Computed values

BaRbAs (P63/mmc); DFT-r2SCAN; density 4.73 g/cm³; energy above competing phases 22 meV/atom; cohesive energy 2.85 eV/atom
CeCs3F6 (Fm-3m); r²SCAN+U; density 4.11 g/cm³